Task: estimate the r2SCAN result for Os2HfGe (Fm-3m).
Answer: shear modulus μ 101 GPa and modulus of elasticity 267 GPa

Task: estimate the HSE06 result for trigonal Ba3MgMn6Cu2As6Te2 (P3m1, no. 156).
Answer: theoretical band-gap energy 0.65 eV